First-principles data

When O at the Σ11 (113)[1-10] symmetric tilt grain boundary in fcc Au (one solute atom per 0.71 nm²) is calculated with RPBE (remark: the same calculation in r2SCAN missed its lab check), the segregation energy from an interstitial site in bulk Au (negative if bound) (most stable site) is -0.25 eV.

We ran r²SCAN+rVV10 on the reaction O-Ta(NMe2)4* + H2O2 → O-Ta(NMe2)3(OOH)* + HNMe2 (co-reactant's ligand exchange; following O-H* + Ta(NMe2)5 → O-Ta(NMe2)4* + HNMe2; the grafted Ta is bonded to one O of the surface) on α-cristobalite SiO2(101) with 4.9 single silanols per nm² (1.63 nm² cell) and found that its length of the new Ta-O bond in the product is 2.03 Å.

We ran HSE06 on Ni on Mg's site in MgO in Fm-3m (charge -1, spin 1/2, about D2h symmetry, nucleus: O with 5 Mg at 2.05 to 2.09 Å and 1 Ni at 2.15 Å, 2.15 Å from the atom with the most spin, mean of 2 alike) and found that its principal ¹⁷O hyperfine value (smallest in size) is -21.6 MHz, its principal ¹⁷O hyperfine value (middle in size) is -21.6 MHz, its principal ¹⁷O hyperfine value (largest in size) is -33.9 MHz and its core-polarization part of the isotropic ¹⁷O hyperfine coupling is 2.13 MHz.

When the product complex of the gas-phase ligand exchange SiH(N(CH3)2)3 + Al(CH3)3 → SiH(CH3)(N(CH3)2)2 + Al(N(CH3)2)(CH3)2 (singlet) is calculated with PBE0-D3(BJ)//ωB97X-D3(BJ) (remark: not checked against measurements), the enthalpy at 298 K relative to the separated reactants is -113.1 kJ/mol.